{"formula": "amorphous Si3N4 surface terminated with 4.3 NH2 and 4.3 NH per nm²", "case": "etch step (*N)3Si(NH2) + HF(g) + NH3(g) → (*N)3SiF + NH3(g) + NH3(g) (HF replacing NH2, with NH3 as the proton's relay), at the silicon atom originally bound to nitrogen at 1.73, 1.73, 1.79 and 1.79 Å, with the 1.73 Å bond being cleaved, 1.16 nm² slab model", "xc": "HSE06-D3(BJ)//r²SCAN+rVV10", "remark": "r2SCAN+rVV10 missed its lab check on barriers; a proton is already shared or passed in the adsorbed state; its edge-sharing tetrahedra may be unusually reactive; one patch of a glass that a learned potential made; one site of one small amorphous model; the surface is metastable, as it has a lower form", "energy barrier from the adsorbed reactants to the transition state [eV]": 1.22, "effective activation energy Ea,eff (largest rise from any state to any subsequent state, desorption included) [eV]": 1.22}
{"formula": "hydrogen-terminated germanium (111) with one Ge-H bond per top-layer atom", "case": "etch step (*Ge)GeF3 + HF(g) + NH3(g) → *GeH + GeF4(g) + NH3(g) (HF breaking the last Ge-Ge back bond, with NH3 as the proton's relay; once the site has reacted with 2 HF), A_cell = 1.25 nm²", "xc": "HSE06-D3(BJ)//r²SCAN+rVV10", "remark": "r2SCAN+rVV10 missed its lab check on barriers; a higher saddle may lie on the way; a lower path may exist; the saddle covers only a later part of the step", "energy barrier from the adsorbed reactants to the transition state [eV]": 1.43, "transition-state energy minus the sum of the isolated reactant energies [eV]": 0.37}
{"formula": "α-cristobalite SiO2(101) surface with 4.9 single silanol groups/nm²", "case": "reaction O-Si(SiCl3)Cl2* + OH → O-Si(SiCl3)Cl(OH)* + Cl (ligand's substitution by a radical; following O-H* + Si2Cl6 → O-Si(SiCl3)Cl2* + HCl; the grafted Si is bonded to one O of the surface; SiCl3 = trichlorosilyl), A_cell = 1.63 nm²", "xc": "HSE06-D3(BJ)//r²SCAN+rVV10 with a ωB97M-V cluster correction", "remark": "not checked against measurements; a barrierless path may exist", "Ea (from the adsorbed state) [eV]": 0.07, "energy of the activated complex with the isolated reactants taken as zero [eV]": -0.05, "transition-state energy relative to the adsorbed products [eV]": 0.90, "overall ΔE‡ including the desorption step (greatest rise from any state to any that follows it) [eV]": 0.16}
{"formula": "fluorinated α-Al2O3(0001) with 10.2 F/nm²", "case": "ligand transfer F* + SiBr4 → Br* + SiFBr3, which hands Br to a top Al atom (originally bonded to 2 O and 2 F), 1.37 nm² slab cell", "xc": "ωB97M-V//r²SCAN+rVV10", "remark": "r2SCAN+rVV10 missed its lab check on barriers; the starting site has a lower form", "intrinsic activation energy (relative to the adsorbed reactant) [eV]": 0.57, "relative energy of the transition state, with the separated reactants as zero [eV]": 0.14, "ETS − E_products(ads) [eV]": 1.08, "Ea,overall (largest rise from any state to a later one, incl. desorption) [eV]": 0.57}
{"formula": "bare wurtzite ZnO(10-10)", "case": "reaction BCl3 → BCl2* + Cl* (dissociative adsorption), 1.34 nm² cell", "xc": "RPBE//r²SCAN+rVV10", "remark": "r2SCAN+rVV10 missed its lab check on barriers", "Ea (from the adsorbed state) [eV]": 0.02, "energy of the activated complex with the isolated reactants taken as zero [eV]": -1.21, "barrier ΔE‡ to the back reaction [eV]": 0.53}
{"formula": "clean (111) surface of silver", "case": "etch step CCl4(g) → CCl3 (on 1 Ag) + Cl (on 3 Ag) (CCl4 breaking its C-Cl bond), 1.15 nm² slab cell", "xc": "r²SCAN+rVV10", "remark": "not checked against measurements", "intrinsic activation energy (relative to the adsorbed reactant) [eV]": 0.18, "relative energy of the transition state, with the separated reactants as zero [eV]": -0.36, "activation barrier in the reverse direction [eV]": 1.56, "maximum energy climb along the reaction path, from any state to a later one [eV]": 0.18}
{"formula": "β-phase Ga2O3(010) surface after hydroxylation, with areal densities of 5.8 nm⁻² for terminal OH and 5.8 nm⁻² for bridging OH", "case": "reaction O-H* + Ga(acac)3 → O-Ga(acac)2* + Hacac (first ligand exchange), in-plane supercell area 1.37 nm²", "xc": "ωB97M-V//r²SCAN+rVV10", "remark": "r2SCAN+rVV10 missed its lab check on barriers", "activation barrier from the adsorbed state [eV]": 0.83, "ΔE‡ measured from the infinitely separated reactants [eV]": -0.62, "reverse barrier (from the adsorbed state) [eV]": 0.85}
{"formula": "Si(111) with one Cl bonded to every outermost Si atom", "case": "etch step F(g) → F (on the site's own Si), with none of the surface's bonds parted (the first reaction of F• near the Si-Si back bond of (*Si)3SiCl), 1.15 nm² slab cell", "xc": "r²SCAN+rVV10", "remark": "this method missed its lab check on barriers; another bond may react more easily; its electronic state is in doubt; semilocal DFT tends to lower or remove radicals' barriers; the etchant has already bound at the start; the saddle may be that of another motion", "activation energy from the initial state [eV]": 0.39, "relative energy of the transition state, with the separated reactants as zero [eV]": -2.58}